First-principles data

the gas-phase dissociative electron attachment e⁻ + GeMe2I2 → GeMeI2⁻ + CH3 was studied in B2GP-PLYP-D3(BJ)//ωB97X-D3(BJ) (remark: not checked against measurements), where its thermochemical threshold energy at 0 K equals 0.14 eV.
Within r2SCAN-D4//ωB97X-D3(BJ), the gas-phase dissociative electron attachment e⁻ + BMe2(NHMe) → BMe(NHMe) + CH3⁻ (remark: not checked against measurements) is found to have a thermochemical threshold energy at 0 K of 4.15 eV.
Within r2SCAN+rVV10, wurtzite GaN containing 16.7 at.% lanthanum relative to total cations ((0001) film, biaxial strain ε = -1%, one quasi-random cation arrangement in a Ga$_{40}$La$_8$N$_{48}$ cell) (remark: not checked against measurements) is found to have a longitudinal sound speed along c at open circuit of 6.93 km/s.
A free-standing 0.64 nm thick (001) film of TiSi2 (Fddd) (with a the shortest axis and c the longest, 3 atomic layers, 300 K, current along [1-10]) was studied in DFT-r2SCAN (remark: not checked against measurements), where its ballistic conductance per width equals 4.09 G₀/nm, its ballistic conductance per cross-sectional area equals 0.496 ×10¹⁵ S/m², its ratio to the bulk's ballistic conductance per area equals 0.797 and its ratio to the bulk's conductivity (at the same constant relaxation time) equals 0.343.
Within rev-vdW-DF2, CH$_2$C(C)CHC* on Ru(0001) (remark: this method missed its lab check) is found to have a formation energy (against CH4(g) and H2(g)) of 4.30 eV.
Within r2SCAN+rVV10, the reaction Hacac → C5H7O2* + H* (by C-H scission, with the H going to the surface's N; Hacac = acetylacetone (enol)) on bare TiN(100) (1.16 nm² cell) is found to have a H-N distance at the transition state (a bond that the reaction forms) of 1.33 Å, a C-H distance at the transition state (a bond that the reaction breaks) of 1.43 Å and a lower bound on the transition state's imaginary frequency of 1442 cm-1.
A C atom (in C2H6Al; bonded to 3 H and Al; one of 2 alike) of reacted AlMe3 (split into C2H6Al (on O) and CH3 (on Ga)) on amorphous InGaZnO$_4$ with 6.9 OH groups/nm² (adsorbed at a surface density of 0.86 × 10¹⁴ per cm²) was studied in r2SCAN on r2SCAN+rVV10 geometries (remark: one small patch, and a learned potential made the glass; the surface is metastable, as it has a lower form; other products may be lower), where its Bader charge of C (ground state) equals -0.64 e, its Bader charge of C (with the core hole, counting its charge) equals -1.35 e, its adsorbate's gain of Bader electrons with the core hole (which overstates the charge transfer) equals 0.13 and its range of the initial-state C 1s shifts over the like atoms (highest less lowest) equals 0.23 eV.
Within HSE06//r2SCAN+rVV10, AlN(10-10), with one OH on each top Al and one H on each top N, after replacing 2.2 OH per nm² by F (0.93 nm^2 surface supercell) (remark: the starting surface has a lower form) is found to have a highest occupied level of the slab's upper half (relative to vacuum) of -8.01 eV and a lowest unoccupied level of the slab's upper half (relative to vacuum) of -2.13 eV.
Within PBEsol + Boltzmann transport, LaNi2Si (R-3m) (remark: the same calculation in r2SCAN missed its lab check) is found to have a phonon-limited resistivity at 673 K (along a) of 33.3 μΩ cm, a phonon-limited resistivity at 673 K (along c) of 107 μΩ cm and a phonon-limited resistivity at 673 K (averaged over directions) of 43.3 μΩ cm.
A C atom (bonded to 2 H and 2 C; one of 2 alike) of gaseous trimethyl(pyrrolidino)silane (SiMe3(NC4H8)) (isolated molecule) was studied in RPBE ΔSCF on r2SCAN+rVV10 geometries, where its core-level C 1s binding energy (from the vacuum level, calibrated to one measured line) equals 290.35 eV and its core-level C 1s binding-energy shift (relative to C bonded to 4 H in gaseous CH4) equals -0.49 eV.
Mo(CO)6 adsorbed on a full inhibitor layer of acetylacetone (enol) (bound by Hacac → C5H7O2* + ½ H2; 3.3 per nm²), less one molecule per cell, on clean Mo(110) (at a gas pressure of 10 Pa, in a 1.54 nm² simulation cell) was studied in transition-state theory on optB88-vdW//r2SCAN+rVV10 (remark: not checked against measurements; with estimated vibrations), where its log10 of the equilibrium fractional coverage by the intact molecule, ignoring reactions (250 °C) equals -7.1.
Within RPBE//rev-vdW-DF2, the SiBrCH$_3$/TiSi(210) adsorption system (Si-terminated surface, crystal axes chosen so that b < c < a) (remark: the same calculation in rev-vdW-DF2 missed its lab check) is found to have a formation energy (against CH4(g), SiH4(g), HBr(g) and H2(g)) of -0.61 eV.
Within RPBE on rescaled r2SCAN geometries, interstitial H paired with Si substituting for Cu in cubic copper (Fm$\bar{3}$m, cubic) (separated by 2.19 Å, 4 host atoms adjacent to both, 5 Cu around H, 108-site supercell) (remark: not checked against measurements) is found to have a binding energy (positive if they attract) of -0.284 eV.
Interstitial F next to interstitial H in α-quartz SiO2 (P3221) (charge +1, spin 1/2, about C1 symmetry, nucleus: Si with 4 O at 1.59 to 1.69 Å, 1.69 Å from the atom with the most spin) was studied in DFT-HSE06 (remark: HSE06, which gave the structure, may spread the hole too far), where its net spin on the atom (in its Voronoi cell) equals -0.008 electrons, its net s spin on the atom (in its PAW sphere) equals -0.003 electrons, its net p spin on the atom (in its PAW sphere) equals -0.009 electrons and its net d spin on the atom (in its PAW sphere) equals -0.001 electrons.
Within r2SCAN+rVV10, carbon occupying one nitrogen site in a single layer of β-ZrNCl in vacuum (remark: such values missed their lab check) is found to have a transition level above valence band (+2/+1) of 0.25 eV, a transition level below conduction band (+2/+1) of 1.94 eV, a transition level relative to the vacuum level (+2/+1) of -6.70 eV, a transition level above valence band (+1/-1) of 0.93 eV, a transition level below conduction band (+1/-1) of 1.26 eV and a transition level relative to the vacuum level (+1/-1) of -6.02 eV.
Within PBEsol ΔSCF on r2SCAN+rVV10 geometries, a Cl atom (bonded to Zr) of intact adsorbed ZrCl4 on Al$_2$O$_3$(0001) (α phase, clean surface) (adsorbed at a surface density of 0.73 × 10¹⁴ per cm²) (remark: its lab check passed, but had no case like this) is found to have a core-level Cl 2p3/2 binding energy (from the vacuum level of the adsorbate-free surface, calibrated to one measured line) of 203.36 eV.
the gas-phase reaction SnMe3(OtBu) → SnMe3 + OtBu was studied in a collision-limit estimate on ωB97M(2)//PBE0-D3(BJ) (remark: not checked against measurements), where its log10 of an upper bound on the high-pressure rate constant in s⁻¹ (200 °C) equals -20.1, its log10 of an upper bound on the high-pressure rate constant in s⁻¹ (300 °C) equals -13.2 and its log10 of an upper bound on the high-pressure rate constant in s⁻¹ (400 °C) equals -8.4.
Within DFT-r2SCAN, a Zn atom (bonded to 5 O; 3.59 Å from the defect) at an O vacancy holding one H (charge +1; as H on metal; the missing O was bonded to 3 In; nearest metals In at 2.1 Å, In at 2.2 Å, In at 2.4 Å, In at 3.1 Å and In at 3.2 Å) in amorphous 4:2:3 indium-gallium-zinc oxide (remark: such values missed their lab check; a learned potential made the glass) is found to have a quadrupole coupling C_Q of ⁶⁷Zn of 8.4 MHz and a field-gradient asymmetry η of 0.21.
Within HISS, a Na substitutional on Hf ($\mathrm{Na_{Hf}}$) in monoclinic hafnium oxide (P2$_1$/c, monoclinic) (μ$_{tot}$(q = +1) = 2 μB, μ$_{tot}$(q = 0) = 1 μB) (remark: the same atoms are lower as another defect; from an extrapolated curve; such values missed their lab check) is found to have a relaxation energy (charge +1, from the geometry of charge 0) of 1.49 eV.
Within r2SCAN ΔSCF on r2SCAN+rVV10 geometries, a C atom (bonded to H and 2 C, and to Ru of the surface) of intact adsorbed acetylacetone (enol) on bare, unpassivated (110) RuAl (adsorbed at a surface density of 1.00 × 10¹⁴ per cm²) (remark: not checked against measurements) is found to have a core-level C 1s binding-energy shift (relative to C bonded to H and 2 C in gaseous Hacac, after adding the adsorbate-free surface's work function) of -1.12 eV, an initial-state part of the C 1s shift (relative to C bonded to H and 2 C in gaseous Hacac, after adding the adsorbate-free surface's work function) of 1.67 eV and a final-state (screening) part of the C 1s shift (relative to C bonded to H and 2 C in gaseous Hacac, after adding the adsorbate-free surface's work function) of -2.79 eV.
gaseous InCl3(CO)⁻ (doublet, anion of: carbonyltrichloroindium) was studied in ωB97X-D3(BJ) (remark: the ion is at best metastable), where its In-Cl distance (center to ligand) equals 2.394 Å, its In-C distance equals 2.323 Å, its smallest C-In-Cl angle equals 107 degrees, its largest C-In-Cl angle equals 116 degrees, its smallest Cl-In-Cl angle equals 108 degrees and its largest Cl-In-Cl angle equals 109 degrees.
perovskite CaTiO3 with 7 Sn for Ti in 8 formula units (one quasi-random cell, stress-free, space group P-1, pseudocubic axes a ≤ b ≤ c) was studied in r2SCAN+rVV10 (remark: this method missed its lab check), where its soft-mode frequency along a equals 118 cm-1, its soft-mode frequency along b equals 238 cm-1, its soft-mode frequency along c equals 297 cm-1, its soft-mode share of the ionic permittivity along a equals 0.26, its soft-mode share of the ionic permittivity along b equals 0.14 and its soft-mode share of the ionic permittivity along c equals 0.20.
The band of the symmetric N-H stretch of NH2 bonded to Si (one mode per cell) at the reacting site before the step N-HfCl3* + NH3 → N-HfCl2(NH2)* + HCl (earlier: HfCl4 binds at N-H and loses Cl as HCl) on (0001)-oriented β-Si$_3$N$_4$ with 6.0 NH$_2$ and 6.0 NH surface species per nm² (supercell cross-section 1.5 nm²) was studied in r2SCAN+rVV10, where its mean length of the stretching bonds equals 1.008 Å and its Cartesian force constant between the bond's two atoms (along the bond) equals 43.0 eV/Å².
AlMe2Cl adsorbed on bare monoclinic ZrO2(001) (coverage 0.93 per nm², reacted: split into AlC2H6 (on O) and Cl (on Zr), 1 Al-Cl bond opened) was studied in RPBE-D3//r2SCAN+rVV10 (remark: not checked against measurements; counts from the monomer, though the vapour can be largely dimers; the surface is metastable, as it has a lower form; other products may be lower), where its reactive adsorption energy from the gas (negative if exothermic) equals -3.04 eV.